formula & space group & case & method & nearest-neighbour Ta–As distance, charge state +2 [Å] & distance of the Ta atom from the lattice site, charge +2 [Å] & nearest-neighbour Ta–As distance, charge state 0 [Å] & distance of the Ta atom from the lattice site, charge 0 [Å] \\
\hline
cubic Ga7AlAs8 & F-43m & point defect Ta_{Al}, ordered alloy & DD-RSH-CAM & 2.48 & 0.07 & 2.52 & 0.01 \\